Computed values

orthorhombic ScZrAu (Cmcm), 197Au Mössbauer spectrum
functional: r2SCAN
Au Mössbauer ΔE_Q: 1.10 mm/s
principal component of the electric field gradient at the gold site: 10.3 ×10²¹ V/m²
Au quadrupolar asymmetry parameter η_Q: 0.01

monoclinic Sr2Au2Sn (C2/c), 197Au Mössbauer spectrum
functional: r2SCAN
Au Mössbauer ΔE_Q: 4.36 mm/s
principal component of the electric field gradient at the gold site: 40.5 ×10²¹ V/m²
Au quadrupolar asymmetry parameter η_Q: 0.31

cubic YAu4Bi (F-43m), 197Au Mössbauer spectrum
functional: r2SCAN
Au Mössbauer ΔE_Q: -2.42 mm/s
principal component of the electric field gradient at the gold site: -22.8 ×10²¹ V/m²
Au quadrupolar asymmetry parameter η_Q: 0.00

orthorhombic LaIrGe (Pnma), 193Ir Mössbauer spectrum
functional: r2SCAN
Ir Mössbauer ΔE_Q: 4.08 mm/s
principal component of the electric field gradient at the iridium site: 26.4 ×10²¹ V/m²
Ir quadrupolar asymmetry parameter η_Q: 0.08

trigonal YMgAu2Ga2 (P-3m1), 197Au Mössbauer spectrum
functional: r2SCAN
Au Mössbauer ΔE_Q: 2.40 mm/s
principal component of the electric field gradient at the gold site: 22.6 ×10²¹ V/m²
Au quadrupolar asymmetry parameter η_Q: 0.00

tetragonal La2Pd3AuSb4 (P-4m2), 197Au Mössbauer spectrum
functional: r2SCAN
Au Mössbauer ΔE_Q: -0.67 mm/s
principal component of the electric field gradient at the gold site: -6.35 ×10²¹ V/m²
Au quadrupolar asymmetry parameter η_Q: 0.00

TaCoAu (Cmcm), 197Au Mössbauer spectrum
functional: r2SCAN
Au Mössbauer ΔE_Q: -1.66 mm/s
principal component of the electric field gradient at the gold site: -15.5 ×10²¹ V/m²
Au quadrupolar asymmetry parameter η_Q: 0.21

Rh2Ir2Cu (P-3m1), 193Ir Mössbauer spectrum
functional: r2SCAN
Ir Mössbauer ΔE_Q: 0.46 mm/s
principal component of the electric field gradient at the iridium site: 3.00 ×10²¹ V/m²
Ir quadrupolar asymmetry parameter η_Q: 0.00

orthorhombic ZrAgAu2 (Pmmn), 197Au Mössbauer spectrum
functional: r2SCAN
Au Mössbauer ΔE_Q: 0.75 mm/s
principal component of the electric field gradient at the gold site: 7.00 ×10²¹ V/m²
Au quadrupolar asymmetry parameter η_Q: 0.30

orthorhombic Ag2AuZn4 (Cmmm), 197Au Mössbauer spectrum
functional: r2SCAN
Au Mössbauer ΔE_Q: -0.73 mm/s
principal component of the electric field gradient at the gold site: -6.84 ×10²¹ V/m²
Au quadrupolar asymmetry parameter η_Q: 0.06

tetragonal Ca2Cu3AuGa4 (P-4m2), 197Au Mössbauer spectrum
functional: r2SCAN
Au Mössbauer ΔE_Q: 0.15 mm/s
principal component of the electric field gradient at the gold site: 1.45 ×10²¹ V/m²
Au quadrupolar asymmetry parameter η_Q: 0.00

monoclinic Ba2AuP2 (C2/m), 197Au Mössbauer spectrum
functional: r2SCAN+rVV10
Au Mössbauer ΔE_Q: 5.55 mm/s
principal component of the electric field gradient at the gold site: 51.9 ×10²¹ V/m²
Au quadrupolar asymmetry parameter η_Q: 0.20

trigonal Zr10AuBi6 (P-31m), 197Au Mössbauer spectrum
functional: r2SCAN
Au Mössbauer ΔE_Q: 1.51 mm/s
principal component of the electric field gradient at the gold site: 14.3 ×10²¹ V/m²
Au quadrupolar asymmetry parameter η_Q: 0.00

CaAgAuAl2 (Imm2), 197Au Mössbauer spectrum
functional: r2SCAN
Au Mössbauer ΔE_Q: -1.86 mm/s
principal component of the electric field gradient at the gold site: -17.5 ×10²¹ V/m²
Au quadrupolar asymmetry parameter η_Q: 0.03

tetragonal Y2AuZn (P4/mmm), 197Au Mössbauer spectrum
functional: r2SCAN
Au Mössbauer ΔE_Q: 1.20 mm/s
principal component of the electric field gradient at the gold site: 11.3 ×10²¹ V/m²
Au quadrupolar asymmetry parameter η_Q: 0.00

monoclinic Rb6AuI3Br2 (C2/m), 197Au Mössbauer spectrum
functional: r2SCAN+rVV10
Au Mössbauer ΔE_Q: -0.19 mm/s
principal component of the electric field gradient at the gold site: -1.77 ×10²¹ V/m²
Au quadrupolar asymmetry parameter η_Q: 0.25